First-principles data

- gaseous GaMe2Et, name: ethyldimethylgallium: r2SCAN-D4//ωB97X-D3(BJ) (remark: not checked against measurements) adiabatic ionization energy 7.84 eV
- gaseous trichlorosilane (SiHCl3), Si atom (bonded to H and 3 Cl), isolated molecule: RPBE ΔSCF on r2SCAN+rVV10 geometries core-level Si 2p3/2 binding energy (from the vacuum level, calibrated to one measured line) 109.32 eV, core-level Si 2p3/2 binding-energy shift (relative to Si bonded to 4 H in gaseous SiH4) 2.22 eV